First-principles data

1. CoZn/HfO2: r2SCAN with HSE06 band edges (remark: a learned potential made the glass; doubtful) φBp 4.05 eV
2. GaSb(111)A/Ca2PI(0001) stack: r2SCAN+rVV10 work of separation 0.395 J/m², shortest nearest-neighbour distance across the interface 2.80 angstrom, interfacial dipole shift -0.171 eV
3. ScRh3(100)/Nd2S3(100) stack: r2SCAN+rVV10 shortest nearest-neighbour distance across the interface 2.24 angstrom, interfacial dipole shift 0.245 eV
4. HfTe2/MoSi2N4 monolayer contact: r2SCAN+rVV10 with HSE06 band edges (remark: this method failed a lab check: a barrier's change between two contacts, against spectra) φBn 1.22 eV, φBp 1.16 eV
5. tetragonal PbTiO3(100)/Sr3V2O8(0001) heterojunction: r2SCAN+rVV10 with HSE06 band edges valence band offset ΔEv (positive if lower in the substrate) 1.53 eV, conduction band offset ΔEc (positive if lower in the substrate) -0.847 eV
6. monolayer Bi2Se3 on TiS2: r2SCAN+rVV10 work of adhesion W_adh for rigid separation 0.250 J/m², interfacial spacing 3.25 angstrom, WF of the contact 6.00 eV, VL shift on addition of the two-dimensional layer -0.213 eV
7. Fm-3m Al(111) on I222 Ag2BaSnS4(001): r2SCAN+rVV10 with HSE06 band edges (remark: this method failed a lab check: a barrier's change between two metals on one substrate) φBn 0.764 eV, φBp 0.557 eV
8. Ti(0001)/Nd2O2S(0001) stack, coincidence cell 2: r2SCAN+rVV10 shortest nearest-neighbour distance across the interface 1.92 angstrom, interfacial dipole shift 2.32 eV
9. NdZn(110)/cubic CdS(110) stack: r2SCAN+rVV10 (remark: this method failed a lab check: work of separation) work of separation 1.73 J/m²
10. TaO2(100)/ZnSe(110) stack: r2SCAN+rVV10 shortest nearest-neighbour distance across the interface 2.06 angstrom, interfacial dipole shift 0.0619 eV
11. monolayer GaTe on NiSi2(111): r2SCAN+rVV10 work of adhesion W_adh for rigid separation 0.295 J/m², interfacial spacing 3.29 angstrom, WF of the contact 4.79 eV, VL shift on addition of the two-dimensional layer -0.343 eV
12. Fm-3m NbN(100) on P63/mcm Y5Si3(10-10): r2SCAN+rVV10 work of separation 2.14 J/m², shortest nearest-neighbour distance across the interface 2.29 angstrom, V_CPD 0.294 eV
13. Ni3P(100)/ThS2(100) stack: r2SCAN+rVV10 shortest nearest-neighbour distance across the interface 2.19 angstrom, interfacial dipole shift -0.498 eV
14. NiAl(110) in contact with ZrO2-terminated BaZrO3(001) (cubic perovskite type): r2SCAN+rVV10 interfacial separation 2.20 angstrom
15. MoSeS/PdSe2 heterobilayer: r2SCAN+rVV10 areal binding energy 16.0 meV/Å², interlayer spacing 3.27 angstrom, dipole-induced potential step at the interface 0.0626 eV
16. AlGaSb (Al content 68.75%)/InGaAs (In content 50%) interface, (001) orientation, at the in-plane lattice constant of In0.75Al0.25As: HSE06 with spin–orbit coupling conduction band offset ΔEc (positive if lower in the first layer) -1.04 eV, valence band offset ΔEv (positive if lower in the second layer) 0.375 eV, calculated Eg(first layer) 1.13 eV, calculated Eg(second layer) 0.459 eV